Computed values

Within RPBE//rev-vdW-DF2, CH3CH2OH* → CH3CH2O* + H* on Ru(0001) precovered with 5.9 Cl/nm² (A = 1.02 nm²) (remark: any barrier to entering the layer is left out) is found to have a transition-state energy relative to the gas-phase reactant of 0.90 eV. Within rev-vdW-DF2, the reaction Ir(hfac)(CO)2* → Ir(CO)2* + hfac* on Ir(111) precovered with 7.4 Si per nm² (1.61 nm² cell, hfac: hexafluoroacetylacetonate) (remark: this method missed its lab check on clean surfaces' barriers; only an estimate, as no saddle converged) is found to have a transition-state energy relative to the gas-phase reactant of -2.02 eV. Within r2SCAN+rVV10//rev-vdW-DF2, the reaction MoCp(CO)2(NO)* → Mo(cyclo[CCHCHCHCH])(CO)2(NO)* + H* on Mo(110) precovered with 11.4 O per nm² (A = 1.75 nm²) (remark: the same calculation in rev-vdW-DF2 missed its lab check on clean surfaces' barriers; the layer has a lower arrangement that the search missed; the layer rearranges into a higher form than its reference, and a lower one may exist) is found to have a transition-state energy relative to the gas-phase reactant of -2.11 eV and a ΔE_TS relative to the clean surface (gas-phase reference for both) of 2.60 eV.